DFT results

r2SCAN with HSE06 band edges gives the Se_{Ga} defect in defect chalcopyrite ZnGa2Se4 (2b lattice site, (x, y, z) = (0, 0, 0.5), growth limit where this defect forms most easily) (remark: further charges may be stable) a defect formation energy at mid-gap of 1.74 eV.
r2SCAN+rVV10 predicts that a randomly mixed alloy of ZnxCd1−xTe (x = 0.375) (P6_3mc) has an atomic volume of 32 Å3/atom.
r2SCAN+rVV10 predicts that the (110) surface of Ba3Sb2O (Pbam) (ending in Ba over Ba and Sb) has a mean specific surface energy of 0.67 J/m2, an energy of filled surface states above the top of the valence band of 0.35 eV and a mean surface stress (fxx + fyy)/2 (tension positive) of 0.2 N/m.
DFT-r2SCAN gives the (11-20) facet of SrBiO3 (R3) (top layer 2 O, then O and, on the other side, top layer O, then 2 O) a mean specific surface energy of 0.72 J/m2, an unoccupied surface-state depth (Ec − Ess) of 0.77 eV and a mean surface stress (fxx + fyy)/2 (tension positive) of 0.4 N/m.
r2SCAN with HSE06 band edges gives interstitial V in zircon-type ScVO4 (I41/amd) (in the growth that favours it most) (remark: further charges may be stable) a formation energy at the VBM for charge state +5 of -8.97 eV, a formation energy at the VBM for charge state +4 of -7.57 eV, a formation energy at the VBM for charge state +3 of -6.10 eV, a formation energy at the VBM for charge state +2 of -3.79 eV and a formation energy at the VBM for charge state +1 of -0.53 eV.
DFT-r2SCAN predicts that the (0 0 1) facet of Sc4CON2 (I4/mmm) (top layer Sc2CO, then Sc2N2 and, on the other side, top layer Sc2N2, then Sc2CO) has a mean specific surface energy of 1.33 J/m2 and a mean surface stress (fxx + fyy)/2 (tension positive) of 2.9 N/m.
r2SCAN+U predicts that the (100) surface of Bi3FeO7 (P21) (ending in 2 Bi over O) has a surface relaxation Δz of the outer Bi atoms (relative to the slab center, outward positive) of -0.16 Å.
r2SCAN with HSE06 band edges predicts that TiSi2O6 (C2/c) (remark: only lower bounds) has a p-type doping limit above the VBM of 1.43 eV and an EC − EF at the n-type dopability limit of -1.03 eV.